Calculated properties

crystal, system, method, remark, mean energy of the majority-spin Sn p level in the valence band (above the valence band edge) [eV], bottom of the majority-spin Sn p level in the valence band (above the valence band edge) [eV], top of the majority-spin Sn p level in the valence band (above the valence band edge) [eV], filling of the majority-spin Sn p level in the valence band [%], share on Sn of the majority-spin Sn p level in the valence band [%]
bulk InP (F-43m) in which 1.56% of the phosphorus sites are occupied by tin (impurity density 3.1×10²⁰ cm⁻³), "neutral dopants in a periodic supercell, lattice constants fixed at the undoped r2SCAN+rVV10 values, without SOC", LAK on r2SCAN geometries, not checked against measurements; its carriers are neither clearly free nor bound; the valence band edge is ill-defined, -0.08, -0.16, 0.010, 100, 27